First-principles data

Crystal	System	Method	Remark	E_vac − E_VBM [eV]
Mo₂S₂SeTe	isolated sheet	r²SCAN+rVV10	doubtful	5.89
dipotassium monoxide (K₂O)	isolated sheet	GGA-PBEsol	-	1.73
MoS₃TeW	isolated sheet, isotropic in-plane strain of +3.2%	HSE06@PBE	doubtful	5.84
Se₈Sn₃Ti	isolated sheet, uniaxial ΔL/L_0 = -0.75% along the in-plane direction orthogonal to a shortest lattice vector	r²SCAN+D3(BJ)	-	6.05
Bi₂BrClO₂	isolated sheet, isotropic in-plane strain of +2%	LDA	-	7.43
argentous fluoride (AgF)	isolated sheet	HSE	-	6.78
B2NP	sheet, on the lattice of B2NAs	r²SCAN	-	5.71
CdO₆Pb₅	isolated sheet, at the lattice parameters of CdSn₅O₆	r²SCAN+rVV10	doubtful	4.77